Calculated properties

Task: estimate the r2SCAN+DMFT at 600 K with no U on the anions and a fixed double counting result for Fe3Sb (Pm-3n, no. 223) (double counting: fixed, bands: r2scan, kelvin: 600, wavelength: 5000).
Answer: 5000 nm optical reflectivity within DMFT 83 %, α(5000 nm) from DMFT 27.0 per μm, flat-surface solar absorptivity calculated by DMFT 43 % and visible light transmittance of a 10 nm metal film (DMFT) 29 %

Task: estimate the r2SCAN+DMFT at 600 K with no U on the anions and a fixed double counting result for Co2KTe2 (Cmmm, no. 65) (double counting: fixed, bands: r2scan, kelvin: 600, wavelength: 5000) (remark: as a metal, which may be false).
Answer: 5000 nm optical reflectivity within DMFT 78 %, α(5000 nm) from DMFT 18.0 per μm, DMFT optical spectral weight below 0.5 eV relative to band theory 89 %, flat-surface solar absorptivity calculated by DMFT 66 % and visible light transmittance of a 10 nm metal film (DMFT) 66 %